formula & symmetry & case & method & remark & substitution energy E_sub [eV] \\
\hline
YPtSi & Pnma & Zr substituting for Y, 1 in 8 & r²SCAN+SOC & doubtful: it includes the strain energy of another functional's geometry & 0.49 \\